Calculations on the reaction SiCH3* + H* → CH4* + Si* on Ni/Si-terminated NiSi(010) (axes b < a < c) with optB88-vdW//rev-vdW-DF2 (remark: not checked against measurements) yield a surface reaction energy ΔE, each adsorbate in its own cell of 0.59 eV. Calculations on the reaction N2H4* → 2 NH2* on Ru(10-15) precovered with 2.2 tmm per nm² (1.35 nm² cell, tmm: trimethylenemethane) with r2SCAN+rVV10//rev-vdW-DF2 (remark: the same calculation in rev-vdW-DF2 missed its lab check on clean surfaces' barriers; the layer has a lower arrangement that the search missed; counts from the reactant's rearranged layer; the search may have missed a lower arrangement of the layer; any barrier to entering the layer is left out) yield a transition-state energy relative to the gas-phase reactant of -1.40 eV. Calculations on H_i defect in amorphous In-W oxide, cation ratio In:W = 5:1 (165-atom supercell, sample 4, EF at the CBM, referenced to ½H2) with HSE06 (relaxed in HSE06) (remark: a learned potential made the glass; not checked against measurements) yield an E_f at the most stable site (q = +1) of -0.95 eV and a formation energy at the most stable site in charge state -1 (hydride only at charge -1) of 0.48 eV. Calculations on Se on O's site in monoclinic ZrO2 (P21/c) (charge +1, spin 1/2, on the O site with 3 Zr at a mean 2.09 Å, about C1 symmetry) with PBEsol on HSE06 geometries (remark: this charge is never the stable one) yield an integrated spin density summed over all O sites of 0.46 electrons, an integrated spin density summed over all Se sites of 0.47 electrons and an integrated spin density summed over all Zr sites of 0.07 electrons. Calculations on an In atom (neighbours O at 2.17, 2.18, 2.20 and 2.30 Å; nearest metal Zn at 3.07 Å; 5.39 Å from the defect) with the most spin in its sphere at an O vacancy (charge +1; the missing O was bonded to 1 In, 1 Ga and 2 Zn; nearest metals Ga at 2.0 Å, In at 2.1 Å, Zn at 2.7 Å, Zn at 2.8 Å and In at 3.3 Å) in low-density a-InGaZnO4 model with ρ = 4.75 g·cm⁻³ with LAK on r2SCAN geometries (remark: not checked against measurements; a learned potential made the glass; the isotropic part lacks core polarization; this form is never the stable one in HSE06) yield an A_iso(¹¹⁵In) of 3546 MHz, a principal value of A(¹¹⁵In) with the smallest magnitude of 3484 MHz, an A_mid(¹¹⁵In) (hyperfine principal value of intermediate magnitude) of 3487 MHz and a ¹¹⁵In HFCC (largest-magnitude principal component) of 3666 MHz. Calculations on the Cl-C pair (Cl_O–C_O) in monoclinic Ga2O3 (charge 0, spin 1/2, on the O site with 3 Ga at a mean 1.91 Å and the O site with 4 Ga at a mean 2.01 Å, about Cs symmetry, nucleus: O with 3 Ga at 1.83 to 1.96 Å, 2.85 Å from the atom with the most spin, mean of 2 alike) with DD-PBE0 on HSE06 geometries (remark: this charge is never the stable one) yield a ¹⁷O isotropic hyperfine coupling constant of -18.9 MHz, an axial component of the ¹⁷O hyperfine tensor, (A∥ − A_iso)/2 of -4.22 MHz, a CQ(¹⁷O) of 6.50 MHz and a Voronoi atomic spin population ρ of 0.026 electrons. With PBEsol, we obtain for the band of the Ge-H stretch of GeH bonded to three Ge (the lower in wavenumber of 2 such; 2 modes per cell) at the reacting site after the step Ge-H* + SiMe3(NMe2) → Ge-SiMe3* + HNMe2 on Ge(111), with one H on each top Ge atom (1.2 nm² cell) (remark: the product may have lower forms) an average bond length for the stretching mode of 1.557 angstrom. Calculations on an ordered monolayer of the sulfonic acid C4H10O3S (R-SO3H → RSO3* + ½ H2, R = butyl) on clean NiAl(110) (4.33 molecules per square nanometre, with 1 in the computational cell) with optB88-vdW on rev-vdW-DF2 geometries (remark: this kind of calculation missed its lab check; such changes were mostly too negative; noisy by about 0.05 eV) yield a work function shift relative to the uncoated surface of -1.37 eV. With HISS, we obtain for the Ni-In pair (Ni_i–In_Si) in Si (N↑ − N↓ equivalent to 1 μB at q = 0 and 0 μB at q = -1, higher-lying local minimum at q = -1) (remark: such values missed their lab check) a vertical emission energy for radiative electron capture at charge state 0 of 0.27 eV, an E_abs for electron photoemission to the conduction band from q = -1 (vertical) of 0.49 eV, an Eem^vert (h⁺ capture, initial q = -1) of 0.93 eV and a Franck-Condon photoionization energy for hole release from charge 0 of 1.15 eV. Calculations on Ti(N(CH3)2)4 adsorbed on Si-terminated C54-TiSi2(111) precovered with 7.7 CH3 per nm² (1.82 nm² cell) with rev-vdW-DF2 (remark: the surface itself rearranges) yield a max. Ti-N bond length (adsorbate) of 1.94 angstrom and a max. C-N bond length (adsorbate) of 1.45 angstrom. Calculations on Se on C's site in C (Fd-3m) (net spin 0 μB at charge 0 and 1 μB at charge -1, in a metastable form at charge 0) with DD-r2SCAN (remark: such values missed their lab check) yield a vertical emission energy for radiative electron capture at charge state 0 of 0.06 eV, an E_abs for electron photoemission to the conduction band from q = -1 (vertical) of 0.54 eV, an Eem^vert (h⁺ capture, initial q = -1) of 5.05 eV and a Franck-Condon photoionization energy for hole release from charge 0 of 5.53 eV. Calculations on the antimony recoil atom in Sb2 Te3 (tetradymite structure, 6-fold coordinated by Te, 140-atom supercell at 0 K, r2SCAN+rVV10 lattice constants, recoil ~3° from [0001] and 53° from a bond direction, impact parameter 2.2 Å with the Te atom 4.8 Å ahead, single trajectory at 4.38 eV recoil energy) with r2SCAN molecular dynamics (remark: an atom ends near the limit at which its site counts as vacant) yield a number of surviving Sb vacancies of 1 and a number of surviving Te vacancies of 0.00. With rev-vdW-DF2, we obtain for the reaction Zr(N(CH3)2)3Cp(g) + 39/8 [Al(CH3)2Cl]2(g) → ZrAl3(s) + 7/2 Al(CH3)2Cp(g) + 13/4 AlCl3(g) + 3 CH3NCH2(g) + 14 H2(g) (remark: this method missed its lab check, putting depositions too far uphill) an electronic energy change of the reaction, ΔE of 17.93 eV, a reaction free energy at 200 °C with each gas at 1 bar of 4.97 eV, a reaction free energy at 300 °C with each gas at 1 bar of 2.84 eV and a reaction free energy at 400 °C with each gas at 1 bar of 0.70 eV. With harmonic transition-state theory on r2SCAN+rVV10//rev-vdW-DF2, we obtain for SiF3N(CH3)2* → N(CH3)2* + SiF3* on Co/Si-terminated CoSi2(110) (remark: the same calculation in rev-vdW-DF2 missed its lab check on barriers; a lower path, on which other bonds change too, may exist) a log10 of the forward rate coefficient in s⁻¹ at 200 °C of 5.1, a log10 of the forward rate coefficient in s⁻¹ at 300 °C of 6.3, a log10 of the forward rate coefficient in s⁻¹ at 400 °C of 7.2, a common logarithm of the rate constant of the back reaction in s⁻¹ per site, at 300 °C and unit coverages of -1.9 and a log10 of the reactive sticking coefficient at 300 °C of -5.5. Calculations on the elementary step RhCl(PF3)2* → Rh(PF3)2* + Cl* on O-covered Rh(211) with 7.9 preadsorbed O atoms per nm² (surface cell area 1.78 nm²) with rev-vdW-DF2 (remark: the barrier may be far too high, as the path may not begin at the reactant's lowest pose; the saddle has no imaginary mode on a rigid slab; the layer rearranges into a higher form than its reference, and a lower one may exist) yield a Rh-Cl bond length in the transition state (breaking bond) of 3.89 angstrom, a net atomic Bader charges summed over the adsorbate in the transition state of -0.30 e and a ΔZPE‡ (forward) of -0.01 eV. With HSE06 on r2SCAN+rVV10 geometries, we obtain for polar orthorhombic (Pca21) ZrO2 with uncompensated vacancies on 3.12% of the O sites (clamped to the polar phase's (001) plane at +2% biaxial strain, in its own lowest orientation, Zr32O62 cell) (remark: not checked against measurements) a total energy relative to the ferroelectric orthorhombic (Pca2_1) film of -8.3 meV per formula unit.